Simulation summary

According to r2SCAN, MgZnO2 (Pmc2₁) with 6.25% Zr substitution for Zn (1.3×10²¹ cm⁻³) (ordered-alloy model without spin-orbit coupling, periodic arrangement of neutral dopant atoms, undoped bulk r2SCAN cell dimensions) (remark: not checked against measurements) has a calculated in-gap impurity band centroid above the valence band edge of 2.82 eV, a calculated energy of the in-gap impurity band bottom with respect to the valence band edge of 2.34 eV, a calculated top of the impurity band in the band gap, measured from the valence band maximum of 2.93 eV, an in-gap impurity band (IB) occupancy of 100 %, a Zr contribution to the impurity band in the band gap of 3 % and a total projected weight of the in-gap impurity states on Zr's neighbors of 2 %. According to r2SCAN, a Ga atom (bonded to 4 O; 3.86 Å from the defect) at interstitial H (charge -1; as a hydroxyl; nearest metals Zn at 2.4 Å, Zn at 2.5 Å, Ga at 2.6 Å, Ga at 2.8 Å and Zn at 3.0 Å) in amorphous gallium zinc oxide with an atomic Ga:Zn ratio of 1:1 (remark: such values missed their lab check; a learned potential made the glass; metals trap two of the electrons; includes a lasting rearrangement of the glass) has a ⁷¹Ga QCC (C_Q) of -19.5 MHz and an asymmetry ηQ of the quadrupole coupling tensor of 0.56. According to r2SCAN ΔSCF on r2SCAN+rVV10 geometries, a Cl atom (bonded to Hf of the surface) of reacted SiCl4 (split into Cl3Si (on Hf and O) and Cl (on Hf)) on fluorinated m-HfO2(001) with 7.6 bridging F/nm² (surface coverage 0.95 nm⁻²) (remark: not checked against measurements; one of several forms of this termination; the surface is metastable, as it has a lower form; other products may be lower) has a Cl 2p3/2 BE shift (reference: Cl attached to Si in SiCl4 vapor) of -3.06 eV, an initial-state component of the Cl 2p3/2 binding energy shift with respect to Cl bound to Si in gaseous SiCl4 of -1.53 eV and a Cl 2p3/2 BE shift due to final-state effects, referenced to Cl bound to Si in SiCl4 vapor of -1.53 eV. According to r2SCAN, an O atom (bonded to 4 In; 2.91 Å from the defect) at an O vacancy (charge 0; the missing O was bonded to 3 In; nearest metals In at 1.7 Å, In at 1.8 Å, In at 2.1 Å, In at 3.5 Å and In at 3.8 Å) in amorphous indium zinc oxide with an atomic In:Zn ratio of 5:1 (remark: not checked against measurements; a learned potential made the glass; it may ionize in a larger cell; with the core hole its sign may differ) has an initial-state O 1s core-level binding energy shift relative to the O average in the defect-free film of 0.20 eV and a defect-induced initial-state shift in the O 1s binding energy of the same atom of 0.06 eV. According to HSE06 ΔSCF on r2SCAN+rVV10 geometries, a Pt atom (in a molecule with no bond to the surface; bonded to 8 C) of intact adsorbed Pt(MeCp)Me3 on surface-hydroxylated (0001) α-Al2O3 (areal density of bridging OH = 15.3 nm⁻²) (surface coverage 0.73 nm⁻²) (remark: its lab check passed, but had no case like this; its calibration, in a metal, may not carry over; less sure for a transition metal in a compound) has a binding energy Eb of the platinum 4f7/2 level with respect to the vacuum level of the surface without adsorbates (calibrated to one measured line) of 78.27 eV. At the r2SCAN+rVV10 level, the band of the symmetric Si-O stretch of O bonded to C and Si (mixed with the motion of the slab's own bonds; the lower in wavenumber of 2 such; one mode per cell) at the reacting site after the step N-H* + Si(nPr)(OMe)3 → N-Si(nPr)(OMe)2* + MeOH on β-Si3N4(0001) with 6.0 NH2 and 6.0 NH per nm² (1.5 nm² cell) (remark: the product may have lower forms) shows a d_avg of the bonds involved in the stretching mode of 1.653 Å and a bond-parallel Cartesian force constant k∥ between the two bonded atoms of 21.9 eV/Å². At the HSE06 on r2SCAN geometries level, a Zn atom (bonded to 4 O; 3.78 Å from the defect) at an O vacancy with one H 2.6 Å away (charge +1; as H on metal; the missing O was bonded to 1 In and 3 Zn; the metals nearest to the vacant site are Zn at 2.4 Å, Zn at 2.6 Å, Zn at 2.7 Å, In at 2.9 Å and Zn at 3.1 Å) in amorphous indium zinc oxide with an atomic In:Zn ratio of 1:5 (remark: such values missed their lab check; a learned potential made the glass; includes a lasting rearrangement of the glass; the sign means little, as η is near 1) shows a ⁶⁷Zn quadrupole coupling constant (C_Q) of -27.3 MHz. At the LDA level, perovskite SrZrO3 with 1 Y and 1 Ta both substituting for Zr per 8 formula units (most favorable arrangement found, cell and ions relaxed, space group P-1, referred to pseudo-cubic axes a ≤ b ≤ c) (remark: not checked against measurements) shows a cell length a of 4.051 Å, a cell length b of 4.063 Å, a lattice constant c of 4.069 Å, a formula-unit volume of 66.96 Å3, a mean metal–anion–metal bridging angle between octahedra of 153.6 deg and a maximum lattice angle deviation from 90° of 0.7 deg.